Simulation summary

Ba2Ag3GaAl4 in P-4m2, tetragonal, Cu_Ag (5-fold site), 6.67% Cu substitution | HISS | density of states within about 0.4 eV of the Fermi level: 0.457 states/eV per atom
ZnBr2 in I-42d, tetragonal | PBE0 | calculated widest gap near the Fermi level: 5.302 eV | calculated gap between filled and empty levels: 5.302 eV
MgAuZn2 in I-4m2, tetragonal | HSEsol+SOC | calculated band gap: 0.00 eV
Ca2Cu3Ga in P6_3/mmc, hexagonal | r2SCAN meta-GGA | density of states within about 0.4 eV of the Fermi level: 0.430 states/eV per atom
RuCoNi in I4mm, tetragonal | DFT (PBEsol) (remark: without LO-TO splitting) | highest zone-center phonon frequency: 260 cm-1
Cd7HgS4Se4 in P1, neutral Cd vacancy (site 3 of 7), 32-atom cell, from the pure elements | DFT (PBEsol) | formation energy: 3.53 eV
YPd5Al2 in Fmmm, orthorhombic, Ga_Al, substituted fraction x = 1/8 | N12 (remark: doubtful) | density of states within about 0.4 eV of the Fermi level: 0.279 states/eV per atom
CuTa2O6 in Immm, orthorhombic, W_Ta, substituted fraction x = 1/8 | r2SCAN meta-GGA | net spin moment of the cell: 3 μB | largest spin moment on one atom: 0.554 μB
MnAl4, (110)-oriented film, around 9 Å thick, {210} surface in the parent cubic setting, substitutional Ga on the outermost Al sites | DFT (PBEsol) | mean distance to the nearest neighbour: 2.631 Å | height between the outermost atoms: 7.789 Å | distance from a replaced site to the nearest atom of the rest of the film: 2.658 Å
YAgS2, (001) film, about 12 Å thick (on the ordered crystal's own axes), with O for the outermost S | HISS | electron affinity: 1.87 eV
Sb4SSeTe4 in R3m, rhombohedral, S_Se[0], periodic cell with 40 atoms | TASK | calculated widest gap near the Fermi level: 0.219 eV | calculated gap between filled and empty levels: 0.219 eV
HfZrMoIr in F-43m, (110) surface, 4.6 Å film | HSE06 hybrid DFT | calculated band gap: 0.00 eV